Simulation summary

| formula | space group | theory | remark | mixing energy relative to ZrTiS3Se and ZrSnS3Se in the P3m1 structure [meV atom⁻¹] |
|---|---|---|---|---|
| Zr2TiSnS6Se2 | Cm | r²SCAN | doubtful: it includes the strain energy of another functional's geometry | 23.70 |